| Formula | Space group | Method | Result |
|---|---|---|---|
| LiScGe2O6 | Pbca | r2SCAN | density 4.12 g/cm³; energy above competing phases 2 meV/atom; cohesive energy 5.48 eV/atom |
| InAl2P3 | Cc | r2SCAN+rVV10 | density 3.31 g/cm³; energy above competing phases 3 meV/atom; cohesive energy 4.07 eV/atom |
| Ti2Ge3Si | Amm2 | r2SCAN | density 6.06 g/cm³; energy above competing phases 54 meV/atom; cohesive energy 4.71 eV/atom; states at Fermi level 0.24 per eV per atom |
| MgAg<sub>2</sub>GeS<sub>4</sub> | I-4, no. 82 | r2SCAN | density 4.09 g/cm³; energy above competing phases 3 meV/atom; cohesive energy 3.55 eV/atom |
| barium copper antimonide Ba<sub>3</sub>Cu<sub>4</sub>Sb<sub>4</sub> | C2/m, no. 12 | r2SCAN | density 6.49 g/cm³; energy above competing phases 26 meV/atom; cohesive energy 3.57 eV/atom; states at Fermi level 0.16 per eV per atom |
| La-Pd-Cu compound LaPd<sub>6</sub>Cu<sub>6</sub> | Immm, no. 71 | r2SCAN | density 10.14 g/cm³; energy above competing phases 0 meV/atom; cohesive energy 4.33 eV/atom; states at Fermi level 0.30 per eV per atom |
| Ti-W compound TiW | Fd-3m, no. 227 | r2SCAN | density 11.94 g/cm³; energy above competing phases 37 meV/atom; cohesive energy 6.34 eV/atom; states at Fermi level 1.38 per eV per atom |
| AlZr4N3 | P63/mmc | PBEsol | density 6.47 g/cm³; energy above competing phases 4 meV/atom; states at Fermi level 0.23 per eV per atom |
| Ag<sub>3</sub>Ge<sub>5</sub>P<sub>6</sub> | I-43m, no. 217 | r2SCAN | density 5.21 g/cm³; energy above competing phases -13 meV/atom; cohesive energy 3.50 eV/atom |
| BiFeB<sub>2</sub>O<sub>6</sub> | R-3, no. 148 | r2SCAN+U | density 5.85 g/cm³; energy above competing phases 11 meV/atom |
| thallium(I) arsenate | P6<sub>3</sub>, no. 173 | r2SCAN+rVV10 | density 7.92 g/cm³; energy above competing phases -80 meV/atom; cohesive energy 3.86 eV/atom |
| copper beryllium gallium telluride CuBe<sub>2</sub>GaTe<sub>4</sub> | I-4, no. 82 | r2SCAN | density 5.53 g/cm³; energy above competing phases 14 meV/atom; cohesive energy 3.32 eV/atom |